DFT results

SiGeSb2Se6 (space group R3) by LDA (remark: doubtful: it includes the strain energy of another functional's geometry) → formation energy referenced to the R-3 phases of SiSbSe3 and GeSbSe3 -1.183 meV atom⁻¹